DFT results

HSE06 on r²SCAN geometries predicts that an O atom (bonded to 1 In and 2 Ga; 3.26 Å from the defect) at an O vacancy (charge +2; the missing O was bonded to 3 In and 1 Ga; nearest metals In at 2.0 Å, In at 2.2 Å, Ga at 2.8 Å, In at 2.8 Å and In at 3.5 Å) in amorphous InGaZnO$_{4}$ generated with a cooling rate of 270 K/ps (remark: such values missed their lab check; a learned potential made the glass; the structure isn't a minimum in HSE06; includes a lasting rearrangement of the glass) has a ¹⁷O quadrupole coupling constant (C_Q) of 5.90 MHz.